Simulation summary

Calculations on W$_2$V$_2$S$_2$Te$_5$Se in Cm with r2SCAN+D3(BJ) yield a mean distance from V to its 6 nearest neighbours of 2.590 Å.
With PBEsol, we obtain for CoMnVS$_4$ in Cm a mean distance from V to its 6 nearest neighbours of 2.340 Å and a mean distance from Mn to its 6 nearest neighbours of 2.303 Å.